Calculations on an O atom (bonded to 3 In at 2.08 to 2.14 Å) in amorphous In-Ga-Zn oxide (In:Ga:Zn = 2:3:1) (defect-free, quenched sample 7) with LAK on r2SCAN geometries (remark: such values missed their lab check; a learned potential made the glass) yield a ¹⁷O quadrupolar coupling constant C_Q of 4.04 MHz.
Calculations on an N dangling bond (backed by two Si) with S in place of the N near the interface of nitrided SiO2 on Si0.75Ge0.25(110) strained to Si (0.2 angstroms inside the Si0.75Ge0.25 from interface 2) with HISS (remark: one site in one model; the defect moves or rebonds away from this site; not checked against measurements) yield a passivation reaction energy (negative if exothermic) exchanging atoms with orthorhombic S8 and N2 molecules (Fermi level at mid-gap of Si0.75Ge0.25) of 0.03 eV.
With optB88-vdW//rev-vdW-DF2, we obtain for the dissociation of Rh(acac)3* into Rh(acac)2* and acac* on Rh(111) with 11.4 preadsorbed Al atoms per nm² (1.57 nm² cell, acac: acetylacetonate) (remark: the same calculation in rev-vdW-DF2 missed its lab check on clean surfaces' barriers; the layer has a lower arrangement that the search missed; the barrier may be far too high, as the path may not begin at the reactant's lowest pose; the search may have missed a lower arrangement of the layer; the path may rise further; only an estimate, as no saddle converged; further bonds break past the saddle) a transition-state energy relative to the gas-phase reactant of -0.64 eV.
With TASK, we obtain for interstitial O near the interface of amorphous HfO2 on monolayer MoS2 (0.4 Å into the monolayer MoS2 from interface 1, bonded to 3 Hf at charge +1, bonded to 3 Hf at charge -2) (remark: one site in one model; shallow levels aren't counted; includes a wider rearrangement of the stack; the defect moves or rebonds away from this site; its depth differs with its charge) an equilibrium charge state at EF = E_VBM of monolayer MoS2 of 0.00 e and an equilibrium charge state (EF at the 1L-MoS2 CBM) of -2 e.
Calculations on a nearest-neighbor C_Si–V_N pair in β-Si3N4 (at the N site with 3 Si neighbors (average distance 1.74 Å), spin moment 0 μB in the -1 charge state and 1 μB in the -2 charge state, with the -1 charge state in a metastable structure) with DD-r2SCAN yield a generalized coordinate change ΔQ, charge states -1/-2 of 1.01 amu^½ Å and a largest single-atom relaxation between charge states -1 and -2 of 0.12 angstrom.
Calculations on a wurtzite Al0.67Sc0.33N (0001) film on a Pt(111) bottom contact and under a W(110) top contact, electrodes shorted (8 cation planes thick, ordered alloy with zigzag chains of the rarer cation, fcc Pt and bcc W strained to fit the film, abrupt single-domain model, polarized toward the top interface, planes counted from the interface that the polarization points away from) with r2SCAN+rVV10 (remark: not checked against measurements; an electrode reconstructed) yield a mean QTAIM charge of the cations in cation plane 7 of 2.22 e and a mean QTAIM charge of the cations in cation plane 8 of 2.10 e.
With r2SCAN+rVV10, we obtain for one He atom on free-standing graphene with a 16-atom hole (four rings, fused as in pyrene) whose 10 rim atoms each carry one F (remark: r2SCAN+rVV10 missed its lab check on the few such cases measured) an energy of the physisorbed state relative to the separated adsorbate and surface of -0.021 eV.
Calculations on Ir(cod)Cp adsorbed on Ir(211) precovered with 7.7 O per nm² (1.82 nm² cell, cod: 1,5-cyclooctadiene) with rev-vdW-DF2 (remark: this method missed its lab check on clean surfaces; it binds differently on the clean surface) yield an adsorption energy difference from the bare surface (positive if weaker) of 2.02 eV.
Calculations on Ta3B4 (space group Immm, orthorhombic) ((001) single crystal, transport along [100], fully diffuse surface scattering (p = 0)) with r2SCAN + a Boltzmann size-effect model (remark: not checked against measurements; its bulk resistivity comes from a calculation that missed its lab check) yield a resistivity at 295 K for a film thickness of 5 nm of 13.2 μΩ-cm, a resistivity at 295 K for a film thickness of 10 nm of 10.6 μΩ-cm and a resistivity at 295 K for a film thickness of 20 nm of 9.08 μΩ-cm.
Calculations on the reaction As-Se + HF → As-F + H-Se of one molecule with one As-Se bond in As2Se3 with an amorphous structure (single reaction site picked for a low TS: breaking bond 2.41 Å, first shell of attacked As 3 Se, first shell of leaving Se 2 As, angle at leaving atom 89°) with r2SCAN on r2SCAN+rVV10 geometries (remark: the same calculation in r2SCAN+rVV10 missed its lab check on reaction energies; a learned potential made the glass) yield a ΔrE relative to the infinitely separated molecule and glass, negative if exoergic of 0.28 eV.
Calculations on the In(SiCl3)Cl + Cl channel of gas-phase In(SiCl3)Cl2 dissociation with CCSD(T)//ωB97X-D3(BJ) (remark: not checked against measurements) yield a bond dissociation energy at 0 K of 3.80 eV.
With transition-state theory on r2SCAN+rVV10, we obtain for the reaction Ni(CO)4 → Ni(CO)3* + CO (neutral ligand's displacement) on monoclinic HfO2(-111) ALD starting surface with 2.3 terminal hydroxyls and 2.3 bridging hydroxyls (OH) per nm² (periodic surface cell, 1.31 nm²) (remark: not checked against measurements) a decadic logarithm of the rate per available site in 1/s, from the gas phase over the barrier, at 1 Torr and 100 °C of -3.5, a decadic logarithm of the rate per available site in 1/s, from the gas phase over the barrier, at 1 Torr and 200 °C of -2.5, a decadic logarithm of the rate per available site in 1/s, from the gas phase over the barrier, at 1 Torr and 300 °C of -1.9, a decadic logarithm of the rate per available site in 1/s, from the gas phase over the barrier, at 1 Torr and 400 °C of -1.4, a log₁₀ of the first-order rate constant for reaction from the adsorbed state, in s⁻¹, at 100 °C of -1.5 and a log₁₀ of the first-order rate constant for reaction from the adsorbed state, in s⁻¹, at 200 °C of 1.6.
Calculations on CH3C(CH2)O_ads on tungsten (110) with rev-vdW-DF2 (remark: this method missed its lab check) yield a formation energy relative to CH4(g), H2O(g) and H2(g) of 0.91 eV.
Calculations on amorphous indium gallium magnesium oxide (In:Ga:Mg = 1:1:1 in atomic ratio) with interstitial hydrogen (charge state +1, OH group bound to Ga (1.84 Å) and In (2.12 Å) through O, H···O distance to the next O 1.55 Å) with r2SCAN meta-GGA (remark: a learned potential made the glass; this method's wavenumbers just missed their lab check) yield a harmonic O-H stretching frequency of 2692 cm^-1, a r(O–H) of 1.015 angstrom and a Bader charge of H of 0.63 e.
With RPBE, we obtain for H diffusion along the coincidence interface of Mo(110) with Ti-terminated TiN(111) (matched at 14:13 surface cells, rotated by 0.8°, TiN strained by 0.2% and -2.7%) (remark: the same calculation in r2SCAN missed its lab check; an idealized interface) a substitutional H energy relative to the most stable H site there of 2.34 eV and an energy of the H interstitial relative to the lowest-energy H configuration there of 0.00 eV.
With RPBE//rev-vdW-DF2, we obtain for single Cl atom on the (110) facet of RhAl terminated by both Al and Rh, precovered with 5.9 Cl per square nanometre (cell cross-section 1.01 nm^2) (remark: the same calculation in rev-vdW-DF2 missed its lab check on clean surfaces) an adsorption energy E_ads (negative = bound) of -2.21 eV and an adsorption energy difference from the bare surface (positive if weaker) of 0.79 eV.
With r2SCAN+rVV10, we obtain for the etch step *InBr2 + HBr(g) → *InBr2-Br + H (on 1 Br), where Br is shared with In (HBr splitting its H-Br bond; once the site has reacted with 2 HBr) on pristine bixbyite In2O3(111) (supercell cross-section 1.78 nm²) (remark: the reference surface relaxed to a lower form; the site starts with other ligands than the equation's; charges from the smooth valence density) a total QTAIM charge of the gas-derived atoms at the transition state of -0.12 e.
With DFT-LDA, we obtain for Ba-substituted Pbca Hf0.5Zr0.5O2 (antipolar orthorhombic), Ba/(all cations) = 3.12%, compensating O vacancy site fraction = 1.56% (in-plane cell vectors of the polar phase's (111) plane scaled by +3% biaxial strain, own orientation of lowest energy, one special quasi-random Zr16Hf15BaO63 cell) (remark: not checked against measurements) a shortest lattice parameter of the pseudocubic cell of 5.060 angstrom, a length of the middle pseudocubic axis of 5.103 angstrom and a longest pseudocubic axis of 5.277 angstrom.
With RPBE//r2SCAN+rVV10, we obtain for the etch step *YF3 + *O + HF(g) + HF(g) → *YF3-F + *O-H + HF(g) (HF splitting its H-F bond over YF3 and O, with a second HF as the proton's relay) on bixbyite Y2O3(111) with a fluorinated surface holding 9.3 F per nm² (supercell cross-section 1.94 nm²) (remark: not checked against measurements; the surface has many forms, and lower ones may exist) a simultaneous adsorption energy of both reactant molecules (below zero when bound) of -0.82 eV, a reaction energy from separated reactants to separated products of 0.74 eV and a final-state energy relative to the separated reactants (products still adsorbed) of 0.07 eV.
With r2SCAN meta-GGA, we obtain for a free-standing 0.64 nm thick (110) film of AuAl2 (space group Fm-3m) (3 atomic layers, 300 K, current along [001]) (remark: not checked against measurements) a ballistic conductance per unit width of 6.28 G₀/nm, an area-normalized ballistic conductance of 0.764 ×10¹⁵ S/m², a specific ballistic conductance (G/A) divided by its bulk value of 1.04 and a relative conductivity σ/σ_bulk (constant-τ approximation, same τ for both) of 0.818.
Calculations on gaseous Cr(CO)4(SMe2) (name: tetracarbonyl(dimethyl sulfide)chromium) with ωB97M-V//ωB97X-D3(BJ) yield an energy of the relaxed anion relative to the anion at the neutral geometry of -0.17 eV.
Calculations on an isolated slab with 6 metal-atom layers built from bulk P42/nmc Hf0.5Zr0.5O2 in the (001) orientation (indices defined for lattice constants 3.6, 3.6, 5.2 Å, hafnium and zirconium occupying alternate planes, double-sided adsorption with 1 HF per side in a 26 Å² cell) with HSE06 on r2SCAN+rVV10 geometries (remark: not checked against measurements; the film left that phase as it relaxed, and what it became depends on the search; sensitive to the arrangement of H; the k-mesh can miss a band edge) yield an ionisation potential referenced to the higher of the two faces' vacuum levels of 8.65 eV, an ionization potential (IP) at the face with the lower vacuum level of 8.50 eV, an electron affinity of the surface with the higher vacuum level of 3.03 eV and an electron affinity relative to the lower of the film's two vacuum levels of 2.88 eV.
With r2SCAN meta-GGA, we obtain for an In atom (bonded to 6 O; 2.77 Å from the defect) at interstitial H (charge +1; as a hydroxyl; nearest metals Zn at 2.4 Å, In at 2.7 Å, In at 2.7 Å, In at 2.8 Å and Zn at 2.9 Å) in amorphous InGaZnO_x (In/Ga/Zn molar ratio 2/1/2) (remark: such values missed their lab check, which had only other elements; a learned potential made the glass) a C_Q(¹¹⁵In) of -323 MHz and an asymmetry parameter of the nuclear quadrupole interaction of 0.65.
With RPBE//r2SCAN+rVV10, we obtain for the reaction Sn* + 4 F* + 2 Ga(NMe2)3(g) → Sn vacancy + SnF2(NMe2)2(g) + 2 GaF(NMe2)2(g) at a top Sn atom (originally bonded to 5 O and 1 F) on fluorinated rutile SnO2(110) slab with 9.3 surface F per nm² (1.29 nm^2 surface supercell) (remark: r2SCAN+rVV10 missed its lab check on which materials etch; sensitive to the slab's thickness) an overall energy of reaction per atom etched of 1.87 eV.
With r2SCAN+rVV10, we obtain for the removal of one surface atom as SiF2(g) on F-adsorbed Si(111) (θ = 15.6 F/nm², clean starting surface: 2×2 with adatoms and rest atoms) (1.53 nm^2 surface supercell) (remark: not checked against measurements; a rebuilt layer, which a real surface needn't reach; an upper bound) a ΔE_rem (minimum over sites found, any ligands supplied by the surface) of 2.31 eV.
With r2SCAN+rVV10 + harmonic transition-state theory on rescaled rev-vdW-DF2 geometries and vibrations, we obtain for inward diffusion of Cl at the Co/Si-terminated CoSi(100) surface (1.3 Cl atoms/nm², from its most stable site on the surface to that 2.15 to 4.3 Å deep) (remark: not checked against measurements; the slab may have a lower magnetic state; a lower route may have been missed; the saddle leads to a state with a displaced host atom) a base-10 logarithm of the rate constant in s⁻¹ at 200 °C of -101.5, a base-10 logarithm of the rate constant in s⁻¹ at 300 °C of -81.7 and a base-10 logarithm of the rate constant in s⁻¹ at 400 °C of -67.8.
Calculations on the homogeneous gas reaction in which MoH2(O)Cl2 and BH3 swap ligands to yield MoH3(O)Cl and BH2Cl with ωB97X-D3(BJ) yield a reaction entropy change ΔS at 298 K and a pressure of 1 bar of 15.5 J/(mol K) and a vibrational zero-point term in ΔrH of 1.8 kJ/mol.
With transition-state theory on r2SCAN+rVV10, we obtain for the isolated In adatom on Os(0001) at an A step (square microfacet) (remark: this method missed its lab check on barriers; only a scale, as the barrier is under 3 kT) a single-path rate of terrace migration by hopping at 25 °C of 1.1e+11 s⁻¹, a single-path rate of terrace migration by hopping at 100 °C of 1.8e+11 s⁻¹, a single-path rate of terrace migration by hopping at 250 °C of 3e+11 s⁻¹ and a single-path rate of terrace migration by hopping at 400 °C of 4e+11 s⁻¹.
Calculations on an In atom (bonded to 6 O; 3.57 Å from the defect) at an O vacancy holding two H (charge 0; as two H on metals; the missing O was bonded to 2 In and 2 Ga; nearest metals Ga at 1.8 Å, In at 2.3 Å, Ga at 2.5 Å, In at 2.6 Å and Ga at 3.5 Å) in amorphous indium gallium oxide with an atomic In:Ga ratio of 3:1 with LAK on r2SCAN geometries (remark: such values missed their lab check, which had only other elements; a learned potential made the glass) yield a C_Q(¹¹⁵In) of 189 MHz.
With r2SCAN+rVV10//rev-vdW-DF2, we obtain for Al(N(CH3)2)2(acac) adsorbed on Al-terminated NiAl(100) (acac: acetylacetonate) (remark: the same calculation in rev-vdW-DF2 missed its lab check on binding energies) a harmonic free energy of adsorption at 10 Pa and 200 °C of -2.75 eV, a harmonic free energy of adsorption at 10 Pa and 300 °C of -2.39 eV and a harmonic free energy of adsorption at 10 Pa and 400 °C of -2.03 eV.
With r2SCAN meta-GGA, we obtain for MgAl2O4 (space group Fd-3m, cubic) (spinel structure, shear on (111) along [-1-12], other stresses relaxed) a relative volume change at 1.4% shear strain of 0.0 %, a relative volume change at 3.5% shear strain of 0.0 %, a relative volume change at 7% shear strain of 0.0 %, a relative volume change at 10.5% shear strain of 0.0 %, a relative volume change at 14% shear strain of 0.0 % and a relative volume change at 17.5% shear strain of 0.2 %.
Calculations on the elementary step SiCl2I* → SiCl2* + I* at the Co/Si-terminated (110) surface of CoSi2 with rev-vdW-DF2 yield a Si–I distance in the transition state, breaking bond of 3.42 angstrom, a magnitude of the imaginary frequency at the transition state in the rigid-slab approximation of 7 cm^-1, a net QTAIM charge on the adsorbate in the transition state of -0.11 e and an E_ZPE(TS) − E_ZPE(IS) of -0.01 eV.